{"formula": "amorphous InZnO_x (In/Zn = 2/1)", "case": "In atom (bonded to 5 O at 2.02 to 2.47 Å), melt-quench model no. 5, without defects", "xc": "r2SCAN meta-GGA", "remark": "such values missed their lab check, which had only other elements; a learned potential made the glass", "quadrupole coupling C_Q of ¹¹⁵In [MHz]": -440, "field-gradient asymmetry η": 0.57}
{"formula": "reaction Co(EtCp)2(g) + 14 H2O2(g) → Co(s) + 14 CO2(g) + 23 H2(g)", "xc": "RPBE//rev-vdW-DF2", "remark": "this method missed its lab check, putting depositions too far uphill", "electronic reaction energy [eV]": -37.18, "reaction free energy with each gas at 1 bar (200 °C) [eV]": -53.76, "reaction free energy with each gas at 1 bar (300 °C) [eV]": -56.31, "reaction free energy with each gas at 1 bar (400 °C) [eV]": -58.89}
{"formula": "TiN", "sg": "Fm-3m", "case": "A step (close-packed, with a square microfacet) on the Ti-ended (111) surface, unreconstructed, one layer high, from the vicinal (113) surface with terraces 4.3 Å wide, second lowest-energy edge termination in PBEsol at midway chemical potentials, whose least coordinated atom is Ti with 3 neighbours, with 0.33 more N atoms per period than the crystal and its terraces would have", "xc": "r2SCAN+rVV10 on rescaled PBEsol geometries", "remark": "this method missed its lab check; run without spin, though a magnetic state lies lower; the unreconstructed terrace may be unstable against steps", "step formation energy per period (chemical potentials midway between the pure elements' limits) [meV]": -417, "step formation energy per length (chemical potentials midway between the pure elements' limits) [meV/Å]": -139.4, "step formation energy per period (Ti-rich, at pure Ti's chemical potential) [meV]": 264, "step formation energy per period (N-rich, at pure N's chemical potential) [meV]": -1099}
{"formula": "the aqueous cleavage of the Si-H bond of Si(SiH3)3-H (a cluster model of silicon) by HF", "case": "6 further explicit waters, etchant at 1 mol/L, associative path", "xc": "r2SCAN-D4/SMD//B3LYP-D4", "remark": "this method missed its lab check; in ωB97M-V/SMD it lies below a neighboring minimum, so is no barrier from that side", "Gibbs energy of the first transition state relative to the separated reactants (Si-F forms and 2 H transfers, 25 °C) [kJ/mol]": 72.2}
{"formula": "hexagonal La2O3", "sg": "#164", "case": "Ge on the La site next to Y on the La site, charge +1, atom: Ge with 4 O at 1.76 to 1.81 Å, part of the defect", "xc": "PBEsol ΔSCF on r2SCAN geometries", "remark": "such values missed their lab check", "core-level Ge 2p binding-energy shift (relative to Ge on La's site at charge +1) [eV]": -0.06}
{"formula": "beta-Si3N4", "case": "Rh interstitial defect, charge 0, spin 1/2, about C1 symmetry, nucleus: Si with 4 N at 1.73 to 1.75 Å, 3.18 Å from the atom with the most spin", "xc": "PBEsol on HSE06 geometries", "net spin on the atom (in its Voronoi cell) [electrons]": 0.000}
{"formula": "clean Al(111)", "case": "reaction W(CO)5* → W(CO)4* + CO* (further dissociation; following W(CO)6 → W(CO)5* + CO*; the grafted W is bonded to three Al of the surface), A = 1.10 nm² per surface cell", "xc": "r2SCAN+rVV10", "zero-point correction to the activation barrier [eV]": -0.05, "zero-point correction to the reaction energy [eV]": -0.03}
{"formula": "Ga2O3 with an amorphous structure", "case": "12 O atoms (those within 4 Å of the defect) at an O vacancy (charge 0; the missing O was bonded to 3 Ga; nearest metals Ga at 1.4 Å, Ga at 1.7 Å, Ga at 2.3 Å, Ga at 3.3 Å and Ga at 3.4 Å)", "xc": "r2SCAN meta-GGA", "remark": "not checked against measurements; a learned potential made the glass; includes a lasting rearrangement of the glass", "mean initial-state O 1s binding-energy shift (relative to the same atoms without the defect) [eV]": -0.22}